Calculated properties

formula & symmetry & method & result \\
\hline
tantalum niobium boride (TaNb2B4) & Immm, no. 71 & r²SCAN & average Ta Bader charge 1.56 e; average Nb Bader charge 1.07 e; average B Bader charge -0.93 e \\
PN4H8I & P4/nbm & r2SCAN+rVV10 & slope of Eg versus pressure 52.1 meV/GPa; calculated slope of Eg versus the natural logarithm of volume -0.57 eV; calculated change in the smallest direct energy gap per unit volumetric strain -0.57 eV; K 10.8 GPa \\